We ran HSE06 hybrid DFT on CaRh3Ge2 in P6/mmm (-3% uniaxial strain along [0001]) (remark: doubtful: differences from other cells or methods may come from unequal k-meshes, smearings or other settings) and found that its average DOS within approximately ±0.2 eV of the Fermi level is 0.252 states/eV per atom. When InGaAs2 (indium gallium arsenide) in Cmmm is calculated with TASK, the average DOS within approximately ±0.2 eV of the Fermi level is 0.453 states/eV per atom. We ran DFT (PBEsol) on CuGa2Te4 (copper gallium telluride) in I-42m (started as Fmm2) and found that its average DOS within approximately ±0.2 eV of the Fermi level is 0.466 states/eV per atom, its G_Hill is 15.88 GPa, its VRH Young's modulus is 41.72 GPa, its elastic constant C11 is 52.69 GPa, its elastic constant C12 is 32.81 GPa and its elastic constant C13 is 28.96 GPa. When the Mo-Cr compound MoCr7 in I4/mmm (at 6 GPa) is calculated with HSE06 hybrid DFT, the average DOS within approximately ±0.2 eV of the Fermi level is 0.342 states/eV per atom, the G_Hill is 164.1 GPa, the VRH Young's modulus is 419.4 GPa, the elastic constant C11 is 521.2 GPa, the elastic constant C12 is 258.6 GPa and the elastic constant C13 is 160.0 GPa. We ran rSCAN on HfTe in P4/nmm and found that its average DOS within approximately ±0.2 eV of the Fermi level is 0.564 states/eV per atom and its ⟨v_F⟩ is 3.320 10⁵ m/s. We ran N12 on the V-Cu-In compound VCuIn2 in P4/mmm and found that its average DOS within approximately ±0.2 eV of the Fermi level is 0.559 states/eV per atom, its ⟨v_F⟩ is 2.994 10⁵ m/s, its G_Hill is 48.35 GPa, its VRH Young's modulus is 126.5 GPa, its elastic constant C11 is 171.1 GPa and its elastic constant C12 is 64.98 GPa. When Ta2TiSiC4 in P3m1 (+1% biaxial strain in the (10-10) plane) is calculated with DFT (PBEsol), the average DOS within approximately ±0.2 eV of the Fermi level is 0.475 states/eV per atom, the E(ε) − E(0) is 2.245 meV/atom and the average in-plane stress (tensile positive) is 2.755 GPa. When Sc3PdNi2 in P4/mmm is calculated with DFT (PBEsol), the average DOS within approximately ±0.2 eV of the Fermi level is 0.607 states/eV per atom, the G_Hill is 44.10 GPa, the VRH Young's modulus is 118.0 GPa, the elastic constant C11 is 168.6 GPa, the elastic constant C12 is 91.00 GPa and the elastic constant C13 is 100.7 GPa. When the Ti-Fe-Pt compound Ti2FePt in P4/mmm is calculated with vdW-DF2, the average DOS within approximately ±0.2 eV of the Fermi level is 0.942 states/eV per atom and the ⟨v_F⟩ is 2.705 10⁵ m/s. When the Ti-Mo-Mn compound TiMoMn4 in F-43m (+0.8% biaxial strain in the (001) plane) is calculated with DFT (PBEsol) (remark: doubtful: the average over energy may be far from the value at the Fermi level itself, and can even change the other way), the average DOS within approximately ±0.2 eV of the Fermi level is 1.603 states/eV per atom. We ran PBEsol+SOC on the Pu-In compound PuIn2 in Fd-3m and found that its average DOS within approximately ±0.2 eV of the Fermi level is 2.421 states/eV per atom, its largest atomic spin magnetic moment is 5.084 Bohr magnetons and its magnitude of the largest atomic orbital magnetic moment is 2.515 Bohr magnetons. When Sc8Si (scandium silicide) in I4/mmm is calculated with HSE06 hybrid DFT, the average DOS within approximately ±0.2 eV of the Fermi level is 1.250 states/eV per atom. When the U-Ni-Zn-Sn compound U2NiZnSn2 in P-6m2 (+3% biaxial strain in the (0001) plane) is calculated with vdW-DF-cx, the average DOS within approximately ±0.2 eV of the Fermi level is 1.347 states/eV per atom, the DOS spin polarization near E_F is 27.91 % and the largest atomic spin magnetic moment is 2.462 Bohr magnetons. We ran DFT (PBEsol) on the V-Cr-Co compound V4CrCo3 in P4/mmm (-2% biaxial strain in the (001) plane) and found that its average DOS within approximately ±0.2 eV of the Fermi level is 1.076 states/eV per atom, its DOS spin polarization near E_F is 43.50 %, its largest atomic spin magnetic moment is 1.162 Bohr magnetons and its average in-plane stress (tensile positive) is -5.886 GPa. When CeCu2P2 in I4/mmm is calculated with DFT (PBEsol) (remark: doubtful), the average DOS within approximately ±0.2 eV of the Fermi level is 1.047 states/eV per atom. When the Hg-Li compound Hg9Li in Pmmm (on the lattice of Ag9Li) is calculated with optB88-vdW (remark: doubtful), the average DOS within approximately ±0.2 eV of the Fermi level is 0.291 states/eV per atom. We ran DFT (PBEsol) on LiFeSe2 (lithium iron selenide) in P63mc and found that its average DOS within approximately ±0.2 eV of the Fermi level is 0.919 states/eV per atom, its DOS spin polarization near E_F is -94.43 %, its largest atomic spin magnetic moment is 0.939 Bohr magnetons and its ΔE relative to I41/amd is -87.28 meV/atom. When Ti2HfVN4 (titanium hafnium vanadium nitride) in R3m (-1.5% biaxial strain in the (0001) plane) is calculated with r2SCAN meta-GGA, the average DOS within approximately ±0.2 eV of the Fermi level is 0.487 states/eV per atom, the E(ε) − E(0) is 7.802 meV/atom and the average in-plane stress (tensile positive) is -8.275 GPa. We ran DFT-LDA on the Mn-Pd-Pt-Ni compound Mn4PdPtNi4 in P4/m and found that its average DOS within approximately ±0.2 eV of the Fermi level is 0.836 states/eV per atom, its DOS spin polarization near E_F is 26.65 %, its largest atomic spin magnetic moment is 3.191 Bohr magnetons, its MCA energy (positive for easy-axis anisotropy) is 0.062 meV/atom, its magneto-crystalline anisotropy energy (MAE) per volume (positive values favour an easy axis) is 0.833 MJ/m³ and its orbital contribution to the magnetic moment of the most magnetic element is 0.029 Bohr magnetons. We ran DFT (PBEsol) on the W-Ir-Co compound W2Ir3Co3 in P-6m2 (+1.5% biaxial strain in the (11-20) plane, other dimensions held) and found that its average DOS within approximately ±0.2 eV of the Fermi level is 0.722 states/eV per atom, its DOS spin polarization near E_F is 11.34 %, its largest atomic spin magnetic moment is 0.624 Bohr magnetons, its E(ε) − E(0) is 13.83 meV/atom and its average in-plane stress (tensile positive) is 11.15 GPa. When MgLaPd2 in R-3m is calculated with SCAN, the average DOS within approximately ±0.2 eV of the Fermi level is 0.407 states/eV per atom and the ⟨v_F⟩ is 5.592 10⁵ m/s. When NpRh2Ge2 (neptunium rhodium germanide) in I4/mmm is calculated with DFT-LDA, the average DOS within approximately ±0.2 eV of the Fermi level is 2.232 states/eV per atom, the DOS spin polarization near E_F is 78.29 % and the largest atomic spin magnetic moment is 3.505 Bohr magnetons. When the Nb-W compound Nb7W in I4/mmm is calculated with r2SCAN meta-GGA, the average DOS within approximately ±0.2 eV of the Fermi level is 1.237 states/eV per atom, the G_Hill is 29.62 GPa, the VRH Young's modulus is 84.44 GPa, the elastic constant C11 is 222.7 GPa, the elastic constant C12 is 195.9 GPa and the elastic constant C13 is 146.6 GPa. When the Y-Zn-Sn compound YZnSn in P63/mmc (+1% biaxial strain in the (0001) plane) is calculated with DFT (PBEsol), the average DOS within approximately ±0.2 eV of the Fermi level is 0.461 states/eV per atom and the average in-plane stress (tensile positive) is 1.276 GPa. We ran DFT (PBEsol) on the Hf-In-Ga compound Hf4InGa in Cmmm (-1.2% uniaxial strain along [010]) and found that its average DOS within approximately ±0.2 eV of the Fermi level is 0.444 states/eV per atom, its E(ε) − E(0) is 0.373 meV/atom and its tension-positive uniaxial stress is -0.518 GPa. When Zr6OsNi in I4/mmm is calculated with r2SCAN meta-GGA, the average DOS within approximately ±0.2 eV of the Fermi level is 0.947 states/eV per atom. We ran r2SCAN meta-GGA on Sc4Te3Se in Cmmm (+1.2% uniaxial strain along [100]) and found that its average DOS within approximately ±0.2 eV of the Fermi level is 0.629 states/eV per atom, its E(ε) − E(0) is 0.703 meV/atom and its tension-positive uniaxial stress is 0.796 GPa. When the Co-Ni-In compound Co2NiIn in P4/mmm is calculated with HSEsol, the average DOS within approximately ±0.2 eV of the Fermi level is 0.311 states/eV per atom, the DOS spin polarization near E_F is -12.15 % and the largest atomic spin magnetic moment is 2.183 Bohr magnetons. When Mg4IrPtAl2 in P-6m2 is calculated with DFT-LDA, the average DOS within approximately ±0.2 eV of the Fermi level is 0.439 states/eV per atom. When Sn in P63/mmc is calculated with optB88-vdW, the average DOS within approximately ±0.2 eV of the Fermi level is 0.056 states/eV per atom, the G_Hill is 20.43 GPa, the VRH Young's modulus is 50.74 GPa, the elastic constant C11 is 62.33 GPa, the elastic constant C12 is 20.85 GPa and the elastic constant C13 is 14.63 GPa. Experiment gives Sn (I41/amd) a shear modulus of 18.4 GPa (cast). Experiment gives Sn (body-centred tetragonal, I41/amd) a Young's modulus of 55 GPa. When In3S4 (indium sulfide) in Cmmm is calculated with SCAN, the average DOS within approximately ±0.2 eV of the Fermi level is 0.132 states/eV per atom. We ran r2SCAN meta-GGA on the Ru-Ni compound Ru7Ni in Fm-3m (remark: doubtful) and found that its average DOS within approximately ±0.2 eV of the Fermi level is 0.955 states/eV per atom.